DFT results

Formula, System, Functional, Remark, Quadrupole coupling C_Q of ¹⁷O [MHz]
a-InGaZnO4 model prepared by cooling at 270 K/ps, "O atom (bonded to 2 In and 2 Zn; 2.85 Å from the defect) at interstitial H (charge +1; as a hydroxyl; nearest metals Zn at 2.3 Å, In at 2.6 Å, Ga at 2.6 Å, Zn at 2.7 Å and In at 3.0 Å)", LAK on r2SCAN geometries, such values missed their lab check; a learned potential made the glass, 2.24